Calculated properties

pyrochlore scandium pyrosilicate / r²SCAN / lattice mismatch strain on Si(001) (best symmetry-preserving match): 17.1 % / lattice mismatch strain with Si(001) for the best simple match that retains symmetry: 17.1 % / strain ε at the optimal simple lattice match with Si(001): 17.1 %